We ran HSE06 on r2SCAN geometries on an O atom (bonded to 2 Ga and 1 Zn; 2.34 Å from the defect) at interstitial H (charge -1; as a hydroxyl; nearest metals Ga at 2.4 Å, Ga at 2.6 Å, Ga at 2.9 Å, Zn at 3.0 Å and Ga at 3.1 Å) in amorphous gallium-zinc oxide (2:1 Ga:Zn) (remark: such values missed their lab check; a learned potential made the glass; metals trap two of the electrons) and found that its C_Q(¹⁷O) is 5.12 MHz.